[PBEsol] hexagonal Zr3Ti3Ge2P (P-62m, No. 189): formation energy = -1.02 eV per atom
[MACE-MPA-0 (machine-learned potential)] tetragonal Zr2CoNiSb2 (I-42d, No. 122): elastic tensor component C44 = 82.38 GPa, Poisson's ratio (Voigt–Reuss–Hill average) = 0.271, speed of sound (longitudinal, polycrystalline) = 5.973 km s⁻¹, polycrystalline transverse sound velocity = 3.349 km s⁻¹, θ_D from elastic constants = 417.6 K